r²SCAN gives an In atom (bonded to 6 O; 3.59 Å from the defect) at interstitial H (charge +1; as a hydroxyl; nearest metals In at 2.6 Å, In at 2.8 Å, In at 2.8 Å, Ga at 3.3 Å and In at 3.6 Å) in non-crystalline In-Ga oxide of metal composition In:Ga = 2:1 (remark: not checked against measurements; a learned potential made the glass; without the cell's charged background, about 0.2 eV higher per unit of positive charge; with the core hole its sign may differ) an In 1s BE shift (initial state only) vs. mean In BE of the defect-free film of -0.38 eV and an initial-state In 1s core-level shift (CLS) from the same atom's binding energy in the pristine structure of -0.21 eV.
r²SCAN predicts that an In atom (bonded to 6 O; 3.71 Å from the defect) at interstitial H (charge -1; as H on metal; nearest metals In at 1.8 Å, In at 2.1 Å, In at 2.4 Å, Zn at 3.0 Å and Zn at 3.1 Å) in non-crystalline In-Zn oxide of metal composition In:Zn = 2:1 (remark: not checked against measurements; a learned potential made the glass; usually not the lowest form at this charge; without the cell's charged background, about 0.2 eV higher per unit of positive charge; with the core hole its sign may differ) has an In 1s BE shift (initial state only) vs. mean In BE of the defect-free film of 0.09 eV and an initial-state In 1s core-level shift (CLS) from the same atom's binding energy in the pristine structure of 0.07 eV.